Within DFT (r2SCAN), LaAg3Al2 (P6/mmm) (r2SCAN structure) is found to have a G/A (ballistic) across (0001) of 0.550 ×10¹⁵ S/m², a G/A (ballistic) across (10-10) of 0.452 ×10¹⁵ S/m², a G/A (ballistic) across (11-20) of 0.463 ×10¹⁵ S/m² and a G/A (ballistic) across (10-11) of 0.565 ×10¹⁵ S/m². Within DFT (r2SCAN), H_i in amorphous InGaZnO4 with a low mass density of 5.24 g/cm³ (+1 charge state, Zn–OH–In hydroxyl, d(Zn–O) = 1.96 Å, d(In–O) = 2.13 Å, d(H···O) = 2.39 Å to the next O) (remark: a learned potential made the glass; this method's wavenumbers just missed their lab check) is found to have a harmonic O–H bond-stretching wavenumber of 3762 cm^-1, an O–H bond length of 0.966 Å and a Bader net charge on hydrogen of 0.60 e. Within DFT (r2SCAN), a substitutional Cu impurity (Cu_C) in cubic diamond (C) (uncharged, 3 unpaired e⁻) is found to have an isotropic on-site force constant of Cu of 31.8 eV/Å². Within harmonic transition-state theory on optB88-vdW//rev-vdW-DF2, scission of surface-bound Al(CH3)I into surface-bound AlI and CH3 on Mo(111) (remark: the same calculation in rev-vdW-DF2 missed its lab check on barriers) is found to have a log10 k_fwd (s⁻¹) at 200 °C of 10.0, a log10 k_fwd (s⁻¹) at 300 °C of 10.6, a log10 k_fwd (s⁻¹) at 400 °C of 11.1 and a log10 of the reverse reaction rate per site in s⁻¹ at unit coverages and 300 °C of 9.9. Within r2SCAN+rVV10, a C atom (bonded to 3 F and C; C-F 1.32 to 1.36 Å, C-C 1.55 Å) of intact adsorbed hexafluoroacetylacetone (enol) on β-Si3N4(0001) slab terminated by 6.0 NH2 and 6.0 NH per square nanometer of surface (areal coverage of 0.67 per square nanometer) (remark: at best metastable, as a reacted form is lower) is found to have a vertical distance above the highest heavy atom of the adsorbate-free surface of 2.1 Å. the reaction Ni(CH2CHCH2)Cp(g) + 3 AlH3(N(CH3)3)(g) → NiAl3(s) + 3/2 CpH(g) + 3 N(CH3)3(g) + 4 H2(g) + 1/2 CH4(g) was studied in RPBE//rev-vdW-DF2 (remark: this method missed its lab check, putting depositions too far uphill), where its reaction energy without zero-point or thermal corrections equals -3.08 eV, its reaction Gibbs energy at 200 °C with all gaseous species at partial pressures of 1 bar equals -6.07 eV, its reaction Gibbs energy at 300 °C with all gaseous species at partial pressures of 1 bar equals -6.66 eV and its reaction Gibbs energy at 400 °C with all gaseous species at partial pressures of 1 bar equals -7.25 eV. Within r2SCAN+rVV10, the reaction O-H* + Hf(MeCp)2Me(OMe) → O-Hf(MeCp)2(OMe)* + CH4 (Hf(MeCp)2Me(OMe) = methoxo(methyl)bis(methylcyclopentadienyl)hafnium) at a full inhibitor layer of aniline (bound by aniline + OH* → C6H6N* + H2O; 4.2 per nm²), less one molecule per cell, on amorphous HfO2 with 6.7 OH per nm² (1.19 nm² cell) (remark: not checked against measurements; a surface atom is drawn up, over an unknown barrier; an unconfirmed saddle; one patch of a glass that a learned potential made) is found to have a transition-state energy relative to the separated reactants of 1.58 eV, an ETS − EIS, with the adsorbed state as initial state (IS) of 2.49 eV and a change in transition-state energy due to the inhibitor (inhibited − uninhibited, most favorable site on each) of 2.20 eV. One CH4 molecule in a-Si:H with 10 at.% H (H12Si108 model) (site of lowest insertion energy in one supercell, nearest atom of the unperturbed glass 2.86 Å from its center, tightest contact H–Si 2.41 Å, thermal motion neglected) was studied in r2SCAN+rVV10 (remark: a learned potential made the glass), where its highest harmonic normal-mode frequency of the gas species with the glass network fixed equals 3150 cm^-1, its 2nd highest harmonic eigenfrequency of the guest with the glass immobilised equals 3130 cm^-1, its 3rd highest harmonic vibrational wavenumber of the guest in the rigid glass equals 3110 cm^-1, its 4th largest harmonic wavenumber of the guest species with the host immobilized equals 2990 cm^-1, its 5th largest harmonic wavenumber of the guest species with the host immobilized equals 1500 cm^-1 and its 6th largest harmonic wavenumber of the guest species with the host immobilized equals 1490 cm^-1.